{"compound": "m-HfO2 (001)", "system": "10.3 Å thick film", "method": "AM05", "E_vac − E_CBM [eV]": 3.10, "lab value": "HfO2 (phase not stated): electron affinity = 2.7 eV"}
{"compound": "Ba2ZrSnO6", "space_group": "P4/mmm", "method": "GGA-PBE", "cell volume per atom [Å^3/atom]": 14.9}
{"compound": "Ga2AlN2P", "space_group": "Cm", "system": "neutral phosphorus interstitial (P_i), vs. pure elements, 24 atoms/cell", "method": "LAK", "remark": "doubtful: it includes the strain energy of another functional's geometry", "ΔE_f [eV]": 4.68}
{"compound": "MgZnSe2", "space_group": "P63mc", "method": "GGA-PBE", "static relative permittivity": 9.1}
{"compound": "Hg3Zn3S4Se2", "space_group": "P3m1", "method": "LDA", "computed highest occupied to lowest unoccupied eigenvalue gap [eV]": 0.000}
{"compound": "Ge2SSe3", "space_group": "C2", "system": "As substituting for Se (site 1 of 2), 16.7% As", "method": "GGA-PBEsol", "remark": "doubtful: this method may have relaxed the cell to another structure than the given one", "total spin magnetic moment of the cell [Bohr magnetons]": 0.000, "highest spin moment of any atom [Bohr magnetons]": 0.000}
{"compound": "SiGe", "space_group": "P1", "system": "neutral germanium interstitial (Ge_i), in the germanium-rich limit, using a cell of 36 atoms", "method": "PET-OMat-S (machine-learned potential)", "ΔE_f [eV]": 2.88}
{"compound": "KScO2 (11-20)", "space_group": "R-3m", "system": "8.0 Å thick film", "method": "SevenNet-l3i5 (machine-learned potential)", "γ_surf [J m-2]": 0.91}